Computed values

Within optB88-vdW//rev-vdW-DF2, an adlayer of dmbd on Al/Ru-terminated RuAl(110) (1.77 nm² cell, dmbd: 2,3-dimethylbutadiene) (remark: not checked against measurements; lies above a mixture of thinner and denser layers in rev-vdW-DF2) is found to have an adsorption energy per adsorbate averaged over the adlayer, 2.8 per square nanometre, negative if bound of -1.32 eV.